Calculated properties

Q: What does PET-MAD-S 1.6+D3(BJ) (machine-learned potential) give for WSSe (space group P-6m2) ((0001) biaxial strain, ε = -0.8%)?
A: The energy relative to the unstrained cell is 1.990 meV/atom and the mean in-plane stress, positive in tension is -2.147 GPa.

Q: What does PET-OMat-S (machine-learned potential) give for ordered ZrGe0.5Si0.5O4 (space group I-4) (+1.6% uniaxial deformation along [100], cell otherwise fixed)?
A: The energy relative to the unstrained cell is 3.115 meV/atom and the uniaxial stress, positive in tension is 5.968 GPa.

Q: What does PET-OMat-S (machine-learned potential) give for ordered In0.5Ga0.5As (space group P3m1) ((10-10) biaxial strain, ε = -2%)?
A: The energy relative to the unstrained cell is 7.004 meV/atom and the mean in-plane stress, positive in tension is -2.192 GPa.

Q: What does PBE give for Cd2SeTe (space group R3m) (-2% biaxial strain in the (0001) plane)?
A: The energy relative to the unstrained cell is 5.880 meV/atom and the mean in-plane stress, positive in tension is -1.457 GPa.

Q: What does Stillinger-Weber (force field) give for ordered Cd0.5Hg0.5Se0.5Te0.5 (space group P3m1) (-0.5% [0001] uniaxial strain)?
A: The energy relative to the unstrained cell is 0.149 meV/atom and the uniaxial stress, positive in tension is -0.314 GPa.

Q: What does MACE-MPA-0 (machine-learned potential) give for NbO2 (niobium oxide) (space group I4_1/amd) (+1.5% [001] uniaxial strain)?
A: The energy relative to the unstrained cell is 1.475 meV/atom and the uniaxial stress, positive in tension is 2.538 GPa.

Task: estimate the MACE-MPA-0 (machine-learned potential) result for La3Ti2N3O4 (space group I-4m2) (+1% uniaxial strain along [110]).
Answer: energy relative to the unstrained cell 0.968 meV/atom and uniaxial stress, positive in tension 2.304 GPa

Task: estimate the GFN1-xTB (tight binding) result for Pb2SiSe4 (space group P21/c) (+3% uniaxial strain along [001], other dimensions held).
Answer: energy relative to the unstrained cell 4.586 meV/atom and uniaxial stress, positive in tension 1.804 GPa

Q: What does PBEsol give for ordered Mg0.5Cd0.25Zn0.25O (space group C2/m) ((100) biaxial strain, ε = +2%)?
A: The energy relative to the unstrained cell is 7.269 meV/atom and the mean in-plane stress, positive in tension is 5.373 GPa.

Task: estimate the PET-OMat-S (machine-learned potential) result for Ba2TiSnO6 (barium titanium tin oxide) (space group Fm-3m) ((001) biaxial strain, ε = +1.2%).
Answer: energy relative to the unstrained cell 3.260 meV/atom and mean in-plane stress, positive in tension 3.098 GPa

Q: What does SevenNet-0 (machine-learned potential) give for ordered In0.6Ga0.4P (space group R3m) ((0001) biaxial strain, ε = -3%)?
A: The energy relative to the unstrained cell is 15.25 meV/atom and the mean in-plane stress, positive in tension is -3.456 GPa.

Q: What does PET-OMat-S (machine-learned potential) give for ordered Sn0.5Si0.5O2 (space group C2) (+1% [100] uniaxial strain)?
A: The energy relative to the unstrained cell is 0.197 meV/atom and the uniaxial stress, positive in tension is 0.338 GPa.

Q: What does PBE give for ordered Zn0.5Cd0.5O (space group Cm) ((010) biaxial strain, ε = -1%)?
A: The energy relative to the unstrained cell is 1.248 meV/atom and the mean in-plane stress, positive in tension is -1.288 GPa.

Q: What does PET-OMAD-S (machine-learned potential) give for ordered SrZr0.5Ti0.5O3 (space group P4/mcc) ((001) biaxial strain, ε = +1%)?
A: The energy relative to the unstrained cell is 2.301 meV/atom and the mean in-plane stress, positive in tension is 2.868 GPa.

Q: What does PET-MAD-S 1.6 (machine-learned potential) give for SnGe2Si7 (space group R3m) (+2.25% biaxial strain in the (0001) plane, other dimensions held)?
A: The energy relative to the unstrained cell is 12.34 meV/atom and the mean in-plane stress, positive in tension is 3.826 GPa.

Task: estimate the PET-OMAD-S (machine-learned potential) result for TiWSi4 (titanium tungsten silicide) (space group F222) ((001) biaxial strain, ε = +1.6%).
Answer: energy relative to the unstrained cell 7.113 meV/atom and mean in-plane stress, positive in tension 5.025 GPa